First-principles data

ZrRhAs (P4/nmm) by r2SCAN meta-GGA → density 7.457 g/cm³, mean distance to the nearest neighbour 2.698 Å, lattice constant a 4.629 Å, lattice constant c 5.592 Å, mean distance from the Rh site to its 8 nearest neighbours 2.704 Å
Pb4Cd4Se2Te3S3 (Pm) by DFT (PBEsol) → density 7.087 g/cm³, mean distance to the nearest neighbour 2.728 Å, lattice constant a 7.364 Å, lattice constant b 4.262 Å, lattice constant c 14.52 Å, β of the conventional cell 99.91 °